Task: estimate the r²SCAN result for Zr<sub>20</sub>Ru<sub>4</sub>Sb<sub>8</sub>F (Cm, monoclinic) (nonmagnetic calculation).
Answer: density ρ 7.62 g/cm^3, cohesive energy (E<sub>coh</sub>) 5.63 eV atom⁻¹ and density of states at the Fermi level 0.692 per eV per atom

Q: What does PBEsol give for ScTi<sub>2</sub>N<sub>3</sub> (P-3m1, trigonal)?
A: The density ρ is 5.15 g/cm^3, the energy relative to competing phases is 0 meV atom⁻¹ and the density of states at the Fermi level is 0.33 per eV per atom.

Task: estimate the r²SCAN result for Ta<sub>4</sub>GeB (P4/mcc, tetragonal).
Answer: density ρ 14.77 g/cm^3, energy relative to competing phases 25 meV atom⁻¹, cohesive energy (E<sub>coh</sub>) 7.51 eV atom⁻¹ and density of states at the Fermi level 0.35 per eV per atom

Q: What does PBEsol give for Ti<sub>6</sub>CO<sub>2</sub> (P-31m, trigonal)?
A: The density ρ is 5.05 g/cm^3, the energy relative to competing phases is 41 meV atom⁻¹ and the density of states at the Fermi level is 0.86 per eV per atom.

Task: estimate the PBE0 result for Ca3NiTi8F40 (Cm).
Answer: density ρ 2.66 g/cm^3 and energy relative to competing phases 36 meV atom⁻¹

Q: What does r²SCAN give for KAuCd3 (I4mm)?
A: The density ρ is 7.12 g/cm^3, the energy relative to competing phases is 34 meV atom⁻¹, the cohesive energy (E<sub>coh</sub>) is 1.69 eV atom⁻¹ and the density of states at the Fermi level is 0.31 per eV per atom.

When NiAl (Pm-3m) is measured, the density is 5.9 g/cm³ (B2, approximate).
Q: What does r²SCAN give for B2 NiAl (Pm-3m)?
A: The density ρ is 6.08 g/cm^3, the energy relative to competing phases is -56 meV atom⁻¹, the cohesive energy (E<sub>coh</sub>) is 4.79 eV atom⁻¹ and the density of states at the Fermi level is 0.40 per eV per atom.

Task: estimate the r²SCAN result for CoNiSb<sub>6</sub> (C2/m, monoclinic).
Answer: density ρ 7.42 g/cm^3, energy relative to competing phases 16 meV atom⁻¹, cohesive energy (E<sub>coh</sub>) 3.21 eV atom⁻¹ and density of states at the Fermi level 0.40 per eV per atom

Task: estimate the r2SCANh result for CaMg7Zn4O12 (P3m1).
Answer: density ρ 4.71 g/cm^3 and energy relative to competing phases 71 meV atom⁻¹

Task: estimate the r²SCAN result for AgSe<sub>2</sub> (Pa-3, cubic).
Answer: density ρ 6.38 g/cm^3, energy relative to competing phases -22 meV atom⁻¹, cohesive energy (E<sub>coh</sub>) 2.73 eV atom⁻¹ and density of states at the Fermi level 0.50 per eV per atom

When Ag3CuS2 (jalpaite, I41/amd) is measured, the density is 6.827 g/cm³ (calculated from X-ray cell).
Q: What does r²SCAN give for Ag<sub>3</sub>CuS<sub>2</sub> (I4<sub>1</sub>/a, tetragonal)?
A: The density ρ is 6.50 g/cm^3, the energy relative to competing phases is 13 meV atom⁻¹ and the cohesive energy (E<sub>coh</sub>) is 3.22 eV atom⁻¹.

As measured, Al2Te3 (defect wurtzite) has a density of 4.5 g/cm³. As measured, Al2Te3 (phase not stated) has a cohesive energy of 3.36 eV per atom (heats of formation).
Q: What does r²SCAN give for aluminum telluride (Cc, monoclinic)?
A: The density ρ is 4.45 g/cm^3, the energy relative to competing phases is 11 meV atom⁻¹ and the cohesive energy (E<sub>coh</sub>) is 3.35 eV atom⁻¹.

Task: estimate the r²SCAN result for HeSc18Si54 (Pm) (no spin).
Answer: density ρ 3.18 g/cm^3, cohesive energy (E<sub>coh</sub>) 4.74 eV atom⁻¹ and density of states at the Fermi level 0.293 per eV per atom

Q: What does r2SCAN+rVV10 give for tetragonal SnHgTl2Te4 (I-42m)?
A: The density ρ is 7.86 g/cm^3, the energy relative to competing phases is -16 meV atom⁻¹ and the cohesive energy (E<sub>coh</sub>) is 2.63 eV atom⁻¹.

Task: estimate the r²SCAN result for K2CrO3 (Cmc21).
Answer: density ρ 2.72 g/cm^3, energy relative to competing phases 54 meV atom⁻¹ and cohesive energy (E<sub>coh</sub>) 4.31 eV atom⁻¹

Q: What does r²SCAN give for Mg8ZnN6 (P63/mcm)?
A: The density ρ is 3.07 g/cm^3, the energy relative to competing phases is 51 meV atom⁻¹ and the cohesive energy (E<sub>coh</sub>) is 3.71 eV atom⁻¹.